formula  system  theory  remark  log10 of the net rate per site in s⁻¹ at 150 °C, ignoring competing reactions  log10 of the net rate per site in s⁻¹ at 250 °C, ignoring competing reactions  log10 of the net rate per site in s⁻¹ at 350 °C, ignoring competing reactions
methylated a-SiO2 (SiOCH model) with 2.8 Si-CH3 and 1.4 OH per nm²  reaction [CHO2]* + Ru(tmm)(CO)3 → [CHO2]Ru(tmm)(CO)2* + CO (Ru(tmm)(CO)3 = tricarbonyl(trimethylenemethane)ruthenium) at a full inhibitor layer of HCOOH (bound by HCOOH + OH* → CHO2* + H2O; 1.4 per nm²), at a gas pressure of 10 Pa, in a 1.45 nm² simulation cell  transition-state theory on optB88-vdW//r2SCAN+rVV10  not checked against measurements; an unconfirmed saddle; one patch of a glass that a learned potential made; the slab may have a lower form; with estimated vibrations  -15.4  -12.6  -10.6